Within r2SCAN, AsSSc2 (R-3m) is found to have a B_0 of 96 GPa.